We ran r2SCAN+rVV10 on PdNa2C2 (P-3m1) and found that its phononic thermal conductivity κph parallel to the crystallographic a axis at room temperature from the BTE at the r2SCAN level is 2.17 W/(m·K), its phonon thermal conductivity along b at room temperature from r²SCAN Boltzmann transport calculations is 2.17 W/(m·K), its κL along c at room temperature (r2SCAN-BTE) is 12.20 W/(m·K), its thermal-conductivity-weighted median phonon mean free path at room temperature from r2SCAN BTE calculations is 19.0 nm, its direction-averaged phonon thermal conductivity of the isotopically pure crystal at room temperature from the Boltzmann transport equation with r2SCAN is 5.57 W/(m·K) and its τ_4ph⁻¹/τ_tot⁻¹ for heat-carrying modes (r2SCAN-BTE, T = 300 K) is 18.4 %.
We ran r2SCAN on SrIn2O4 (Pnma) and found that its phononic thermal conductivity κph parallel to the crystallographic a axis at room temperature from the BTE at the r2SCAN level is 5.62 W/(m·K), its phonon thermal conductivity along b at room temperature from r²SCAN Boltzmann transport calculations is 10.55 W/(m·K), its κL along c at room temperature (r2SCAN-BTE) is 5.20 W/(m·K), its thermal-conductivity-weighted median phonon mean free path at room temperature from r2SCAN BTE calculations is 33.9 nm, its direction-averaged phonon thermal conductivity of the isotopically pure crystal at room temperature from the Boltzmann transport equation with r2SCAN is 7.15 W/(m·K) and its τ_4ph⁻¹/τ_tot⁻¹ for heat-carrying modes (r2SCAN-BTE, T = 300 K) is 4.4 %.